First-principles data

Within GGA-PBE, Mn₃CuZn₄ (Im3̄m) (under biaxial strain of -3% in the (111) plane) is found to have a magnetic moment of 0.00 μ_B/atom.